Calculations on Fe7Co (R-3m) with r2SCAN yield a net spin moment of 2.5 μB/atom.
With r2SCAN, we obtain for Sc4GaAlO (#63) a CIELAB lightness of 75, an a* coordinate in CIELAB color space of 5, a CIE 1976 b* coordinate of 1 and a C* (CIELAB color) of 5.